Task: estimate the PBEsol result for trigonal ZnCoCa2O2Se2 (P3m1, #156) (remark: not the ground state).
Answer: shear sound speed (polycrystalline) 2.585 km/s and Debye temperature ΘD from the average sound velocity 329.6 K

Task: estimate the HSE06 result for Sc3Tl2InTe6 (C2/m).
Answer: shear sound speed (polycrystalline) 1.869 km/s and Debye temperature ΘD from the average sound velocity 195.3 K

Task: estimate the HISS result for monoclinic La3Na3S3Te2Se (Cm, #8).
Answer: shear sound speed (polycrystalline) 2.119 km/s and Debye temperature ΘD from the average sound velocity 228.5 K

Q: What does PET-OMat-S (machine-learned potential) give for orthorhombic PtPdMg2Ca (Cmcm, #63)?
A: The shear sound speed (polycrystalline) is 1.873 km/s and the Debye temperature ΘD from the average sound velocity is 226.8 K.

Q: What does PET-MAD-S 1.6+D3(BJ) (machine-learned potential) give for AuCuGa2Te3Se (Cm)?
A: The shear sound speed (polycrystalline) is 1.764 km/s and the Debye temperature ΘD from the average sound velocity is 197.1 K.

Task: estimate the PET-OMat-S (machine-learned potential) result for RbMgAsBr5Cl (P1).
Answer: shear sound speed (polycrystalline) 1.392 km/s and Debye temperature ΘD from the average sound velocity 140.9 K

Q: What does B3LYP give for tetragonal InMn2CuS4 (I-42m, #121)?
A: The shear sound speed (polycrystalline) is 2.476 km/s and the Debye temperature ΘD from the average sound velocity is 291.5 K.

Q: What does r2SCAN give for monoclinic PbIn2Br2I2 (C2/m, #12)?
A: The shear sound speed (polycrystalline) is 1.034 km/s and the Debye temperature ΘD from the average sound velocity is 101.8 K.